Calculated properties

orthorhombic HfO2 (space group Pbcn, orthorhombic) / derived from first-order quasi-harmonic phonons in HSE06 (with r²SCAN's k-mesh correction) / mean linear CTE (300–1000 K) mismatch with 5 × 10⁻⁶/K (HSE06): 1.2 ppm/K
cubic VAl (space group Fd-3m, cubic) / DFT-r2SCAN / site magnetic moment (max.): 1.45 μ_B / Js: 0.00 T / modulus of the electron spin polarization P(EF): 0.00 % / energy by which FM order is favored over the best competing order: -46 meV per magnetic atom
tetragonal TaOF3 (space group I4/m, tetragonal) / r²SCAN+rVV10 / formation energy: -3.4 eV atom⁻¹
hexagonal Nb4As3Se (space group P-6m2, hexagonal) / DFT-r2SCAN / magnetic moment: 0.0 μB/atom
cubic ZnAl2S4 (space group Fd-3m, cubic) / r²SCAN+rVV10 / magnetic moment: 0.0 μB/atom
tetragonal CuHg2GaTe4 (space group I-42m, tetragonal), temperature: 300 / Boltzmann equation in r²SCAN / average frequency-normalised phonon linewidth at room temperature (Boltzmann transport, r2SCAN): 4.00 % / wave-like tunneling fraction of the lattice thermal conductivity at room temperature from the Boltzmann transport equation with r2SCAN: 5.00 %
tetragonal Mo2TcGe (space group P4_2/mmc, tetragonal) / r²SCAN with the coupling to phonons / γ (r2SCAN): 8.79 mJ/(mol K²)
rhombohedral Cs2PbCdBr3Cl3 (space group R3, rhombohedral) / a fit to the RPA's screening (on r²SCAN's bands) / range-separation parameter: 1.17 Å⁻¹
Mo7Si (space group Pm-3) / DFT-r2SCAN / bulk modulus K: 261 GPa
orthorhombic K4NaCo12Te12 (space group Cmmm, orthorhombic) / DFT-r2SCAN / density: 5.37 g cm⁻³ / energy of cohesion: 3.36 eV atom⁻¹ / total density of states (TDOS) at EF: 0.28 per eV per atom
monoclinic Rb2In2TeS3 (space group C2/c, monoclinic) / r²SCAN+rVV10 with the gap of HSE06, with independent particles / film extinction coefficient at 193 nm: 1.68 / film n at 193 nm: 2.28
triclinic AgMgBe2AlTe5 (space group P1, triclinic) / DD-RSH-CAM with spin-orbit coupling / computed band gap: 2.8 eV
orthorhombic BaBeI4 (space group Pnma, orthorhombic) / DFT-HSE06 / computed band gap: 4.4 eV
SnGeSeS (space group P21/m), (110) surface / r²SCAN+rVV10 / specific surface energy: 0.4 J m-2
cubic BiO2 (space group F-43m, cubic) / DFT-HSE06 / computed band gap: 0.5 eV; vs experiment: BiO2 (monoclinic, C2/c): optical gap = 2.0 eV (powder, UV-Vis diffuse reflectance)
rhombohedral NH4K6Na4Be6In4AlF30 (space group R3m, rhombohedral) / r²SCAN+rVV10 / magnetic moment: 0.0 μB/atom
Ti3SnO8 (space group P-4m2) / r²SCAN+U / formation energy: -2.9 eV atom⁻¹
trigonal Mg2CdAs2 (space group P-3m1, trigonal), (0001) slab / r²SCAN+rVV10 / ionization potential: 4.5 eV
triclinic TlHg3Cd3SnAs3Se12 (space group P1, triclinic) / r²SCAN+rVV10 / magnetic moment: 0.0 μB/atom
Cu / DFT-r2SCAN / 300 K resistivity of 8-nm-wide square nanowires from r2SCAN, corrected for spin-orbit interaction where applicable: 10.7 uOhm cm / τ_Drude (300 K, r2SCAN, SOC-corrected where applicable): 33.7 fs / Ziman resistivity ρe-ph at T = 77 K (r²SCAN plus SOC correction, if any): 0.24 uOhm cm / unscreened plasma frequency (r2SCAN, spin-orbit corrected where applicable): 9.26 eV / temperature coefficient of the phonon-limited resistivity at room temperature (r2SCAN, with any spin-orbit correction): 0.366 % per K / maximum-to-minimum directional resistivity ratio from r2SCAN with any spin-orbit coupling correction: 1.00
Nd3Sc2Al3O12 (space group Ia-3d) / DFT-r2SCAN / density: 5.30 g cm⁻³ / decomposition energy ΔEd (compound minus competing phases): 6 meV/atom
monoclinic Fe2TiO5 (space group C2/c, monoclinic) / HSE06, on the structure from r²SCAN+U / ion-clamped dielectric constant: 5.86
Sr2IrIn2As3 (space group P-6m2) / DFT-r2SCAN / magnetic moment: 0.0 μB/atom
tetragonal SiTe2 (space group I-42d, tetragonal) / a fit to the RPA's screening (on r²SCAN's bands) / range-separation parameter: 1.13 Å⁻¹